Formula & Space group & Case & Functional & Remark & Result & experiment \\
\hline
ScAlIn$_{2}$O$_{6}$ & R3 & - & SevenNet-l3i5 (machine-learned potential) & - & c$_{44}$ 70.83 GPa; frequency of the highest optical mode at Γ in the computed cell 616.8 cm-1; mixing energy relative to ScIn$_{3}$O$_{6}$ and ScAl$_{3}$O$_{6}$ in the R3 structure 31.68 meV per atom; isotropic Poisson ratio (VRH) 0.315; speed of sound (longitudinal, polycrystalline) 6.864 km s⁻¹; polycrystalline transverse sound velocity 3.570 km s⁻¹ & - \\
Al$_{2}$NP & R$\bar{3}$m & C incorporated on the N sublattice, 1-in-7 replacement & PBE+D3(BJ) & doubtful & N(E) within ~0.4 eV of E$_{F}$ 0.168 states/eV per atom & - \\
calcium molybdate (CaMoO$_{4}$) & I4$_{1}$/amd & - & PBEsol+U & - & electron band mass 1.12 m_e & - \\
potassium chloride (KCl) & - & - & PBEsol & - & unit-cell parameter a 6.247 Å; calculated density 2.031 g/cm3; average nearest-neighbor distance ⟨d$_{NN}$⟩ 3.124 Å; average distance from Cl to its 6 nearest neighbors 3.124 Å & a = 6.28 Å (298 K, x-ray diffraction), density 2 g/cm³ (sylvite, specific gravity) \\
ScGaAlN$_{3}$ & P3m1 & (11$\bar{2}$0) slab, film thickness 4.8 Å & PBEsol & - & EA 3.12 eV & - \\
indium(III) phosphide (InP) & - & (110) slab, film thickness 12.6 Å & PBE & - & EA 4.20 eV & electron affinity 4.38 eV (single crystal, (110) face, photoelectric threshold minus gap) \\
AlW$_{2}$Mo$_{3}$ & Pm & - & PBEsol & - & volume 15.3 Å^3/atom & - \\
HfSiC$_{2}$ & R3m & - & PET-MAD-S 1.6+D3(BJ) (machine-learned potential) & - & volume 13.0 Å^3/atom & - \\
Sc2AsPO8 & I-4m2 & - & PBEsol & - & formation energy from the elements -2.67 eV per atom & - \\
WNi4 & I4/m & (110) surface, 4.0 Å film & MEAM (force field) & - & surface energy γ 2.00 J m-2 & - \\
SrZrO$_{2}$ & R3m & - & PBEsol & - & volume 18.7 Å^3/atom & - \\
zirconium(IV) sulfide (ZrS$_{2}$) & - & neutral S on the Zr site in a sheet, biaxial strain ε$_{∥}$ = -0.75%, cell size 36 atoms & r2SCAN & doubtful & EA 5.20 eV & - \\
Al2Cu & P-3m1 & (10-10) surface, 7.4 Å film & PBE & doubtful: it includes the strain energy of another functional's geometry & surface energy γ 1.03 J m-2 & - \\
La$_{2}$CuSi$_{3}$ & P$\bar{6}$m2 & Sr incorporated on the La sublattice, 1-in-8 replacement & PET-MAD-S 1.6 (machine-learned potential) & - & energy of substitution 0.84 eV & - \\
ordered Sn$_{0.5}$Si$_{0.5}$O$_{2}$ & P$\bar{4}$2$_{1}$m & - & PBE & - & calculated band gap E$_{g}$ 1.78 eV & - \\
manganese monosulfide (MnS) & I$\bar{4}$m2 & - & LDA & - & calculated largest eigenvalue gap in the neighborhood of the Fermi level 1.244 eV; calculated energy gap between occupied and unoccupied states 1.244 eV & - \\
TaVP2 & Imm2 & - & PBEsol & doubtful & N(E) within ~0.2 eV of E$_{F}$ 0.212 states/eV per atom & - \\
α-quartz silicon dioxide & - & (0001) slab, film thickness 7.3 Å & r2SCAN+D4 & - & EA 4.45 eV & SiO2 (amorphous): electron affinity 0.9 eV (300 K, approximate) \\
TiSiC2 & P63mc & - & PET-OMAD-S (machine-learned potential) & without LO-TO splitting & maximum zone-center phonon frequency (no LO-TO splitting) 784 cm-1 & - \\
α-PbO2-type stannic oxide & Pbcn & neutral Sn interstitial, 48-site supercell, μ_O at the O-rich limit & LAK & doubtful: it includes the strain energy of another functional's geometry & defect formation energy 15.20 eV & - \\
CsH2PO4 & P21/m & - & PBE & - & formation energy from the elements -1.83 eV per atom & formation enthalpy -374 kcal/mol, or -2.027 eV/atom (298 K) \\
Hf$_{2}$GeSiO$_{8}$ & I$\bar{4}$ & neutral O interstitial, supercell of 24 atoms & vdW-DF-cx & - & calculated largest eigenvalue gap in the neighborhood of the Fermi level 4.238 eV; calculated energy gap between occupied and unoccupied states 4.238 eV & - \\
Mg$_{3}$TeSe$_{2}$ & Cmc2$_{1}$ & - & PBEsol & - & volume 28.3 Å^3/atom & - \\
yttrium orthoaluminate (YAlO$_{3}$) & R32 & Ti incorporated on the Y sublattice, 12.5% Ti-doped & PBE & - & net spin magnetic moment per cell 1 μB; highest spin moment of any atom 0.877 μB & - \\
ordered Al$_{0.5}$Ga$_{0.5}$N & P3m1 & (11$\bar{2}$0) slab, film thickness 6.3 Å & PBEsol & - & EA 3.64 eV & - \\
2H-gallium(III) phosphide & - & (10$\bar{1}$0) slab, film thickness 13.5 Å & PBE+D3(BJ) & - & EA 3.86 eV & GaP (F-43m): electron affinity 4 eV (300 K) \\
CaCuP & P63/mmc & Cd substituting for Cu, 1 in 8 & r2SCAN & - & unit-cell parameter a 4.040 Å; length of lattice vector c 8.043 Å; ⟨d$_{NN}$⟩ (dopant site, 3-fold coordination) 2.473 Å; change in average atomic volume 3.135 % & - \\
Li$_{2}$CdPd & Fm$\bar{3}$m & In incorporated on the Cd sublattice, 25% In-doped & PBEsol & doubtful & N(E) within ~0.4 eV of E$_{F}$ 0.281 states/eV per atom & - \\
In$_{4}$GaSb$_{3}$As$_{2}$ & Cm & - & PBE & doubtful: it includes the strain energy of another functional's geometry & mixing energy relative to In$_{4}$GaSb$_{5}$ and In$_{4}$GaAs$_{5}$ in the Imm2 structure 10.02 meV per atom & - \\
LN (LiNbO$_{3}$) & - & (10$\bar{1}$1)-oriented film, thickness of about 9 Å, with substitution of the outermost O by S & HSE06@PBE & - & calculated band gap E$_{g}$ 3.87 eV & - \\
In$_{3}$Ga$_{3}$SbAs$_{5}$ & Cm & - & optB88-vdW & doubtful: it includes the strain energy of another functional's geometry & formation energy from the elements -0.22 eV per atom & - \\
Pd2SnGe & Pmn21 & (100) surface, 3.6 Å film & PBEsol & doubtful: it includes the strain energy of another functional's geometry & surface energy γ 1.19 J m-2 & - \\